Calculated properties

crystal & symmetry & system & functional & volume per atom [A^3/atom] \\
\hline
Ag$_{4}$HfTe$_{3}$S & Cm, #8 & - & r²SCAN & 28.6 \\
BaAgBSe$_{3}$ & C2/m, #12 & 6 GPa & r²SCAN & 22.7 \\
YCu4Al2 & I4/mmm & - & r²SCAN+SOC & 14.7 \\
La2AgF8 & C2/m & - & LDA & 15.3 \\